Computed values

Task: estimate the LDA result for ordered In₀.₇₅Ga₀.₂₅P₀.₇₅As₀.₂₅ (space group Cm).
Answer: atomic volume 24.2 A^3/atom

Task: estimate the SCAN result for SrBe₂P₂ (space group I4/mmm).
Answer: atomic volume 16.8 A^3/atom